Within r2SCAN, the Se_O defect in alpha-quartz silicon(IV) oxide (net charge 0 e) (remark: such values missed their lab check) is found to have an initial-state O 1s binding-energy shift from the perfect crystal (one atom 2.9 Å from the defect's centre) of -0.05 eV, an initial-state O 1s binding-energy shift from the perfect crystal (one atom 3.0 Å from the defect's centre) of -0.05 eV, an initial-state O 1s binding-energy shift from the perfect crystal (mean over 2 atoms 3.1 Å from the defect's centre, the 3rd highest in value of 3 sorts there) of -0.04 eV, an initial-state O 1s binding-energy shift from the perfect crystal (one atom 3.1 Å from the defect's centre, the 2nd highest in value of 3 sorts there) of 0.03 eV, an initial-state O 1s binding-energy shift from the perfect crystal (one atom 3.1 Å from the defect's centre, the highest in value of 3 sorts there) of 0.09 eV and an initial-state O 1s binding-energy shift from the perfect crystal (one atom 3.2 Å from the defect's centre, the lower in value of 2 sorts there) of -0.11 eV.